DFT results

With PBE, we obtain for Ag5NiSn2 [Pmm2, #25] (+4.5% shear, axes [001] and [010]) an electronic density of states near the Fermi level (within about 0.2 eV) of 0.349 states/eV per atom.

With LDA, we obtain for Li6Pb5Al [P3m1, #156] an electronic density of states near the Fermi level (within about 0.4 eV) of 0.330 states/eV per atom.

Calculations on PbZnSSe [P3m1, #156] with PBEsol yield a cell volume per atom of 27 Å^3/atom.

Calculations on HfTi2O6 [C222] with r2SCAN yield a CBM effective mass of 1.32 m0.

Calculations on ZrVSiN [R3m] with PBE yield an electronic density of states near the Fermi level (within about 0.2 eV) of 0.629 states/eV per atom and a mean carrier speed at the Fermi energy of 3.284 10⁵ m/s.

Calculations on Hg2AsI [R3m] with PET-MAD-S 1.6 (machine-learned potential) yield an incompressibility of 27 GPa.

With HSE06@PBE, we obtain for an isolated sheet of GeBi2Te4 (+1.6% equibiaxial in-plane strain) a computed Eg of 0.7 eV.

Calculations on RuCo3Si8 [C2/m, #12] with PBE yield a cell volume per atom of 13 Å^3/atom.

With r2SCAN, we obtain for YAgGe [P-62m, #189] a cell volume per atom of 21 Å^3/atom.

With PET-OMat-S (machine-learned potential), we obtain for KYO2 [R-3m, #166] (remark: without LO-TO splitting) a highest Γ-point phonon frequency of 460 cm-1.

Calculations on AgPd6AuSn4 [P-3m1] with PBE yield a cell volume per atom of 18 Å^3/atom.

With PET-MAD-S 1.6 (machine-learned potential), we obtain for Cd2SeTe [P3m1, #156] a minimum optical phonon frequency ω_min at the Γ point (imaginary modes negative) of 28.95 cm-1.

Calculations on CaAl2ZrO6 [R32, #155] with PBEsol (remark: doubtful) yield a CBM effective mass of 1.39 m0.

Calculations on Y5GaN6 [P-6m2, #187] with r2SCAN yield a minimum optical phonon frequency ω_min at the Γ point (imaginary modes negative) of 76.73 cm-1.

Calculations on MoS [P6_3/mmc, #194] with PBEsol yield a computed Eg of 0.0 eV.

Calculations on RbCaInP2 [P-4m2] (-1.2% biaxial strain in the (001) plane) with HSE06@PBE yield a computed minimum vertical band gap of 1.737 eV.